DFT results

monoclinic Ag1 Ga1 Hg2 S1 Se3 (Cm) by AM05 => calculated band gap 0.0 eV
orthorhombic Al3 B1 N1 P3 (Pmm2) by BEEF-vdW => electron effective mass 0.64 m_e
orthorhombic Co3Ga2B2 (cobalt gallium boride) (Cmmm) by DFT-PBEsol (remark: without LO-TO splitting) => highest zone-center phonon 879 cm-1
cubic NaPd2H (sodium palladium hydride) (Fd-3m) by optB88-vdW => formation energy -0.2 eV/atom